Calculated properties

We ran HSE on HgLiNaF6 [P312] and found that its lowest optical-branch frequency at the BZ center (negative for an imaginary mode) is -759.4 1/cm.
When Hg2Cd4S3TeSe2 [Cm] (-2.4% biaxial strain in the (001) plane) is calculated with Stillinger-Weber (force field), the lowest optical-branch frequency at the BZ center (negative for an imaginary mode) is 52.39 1/cm.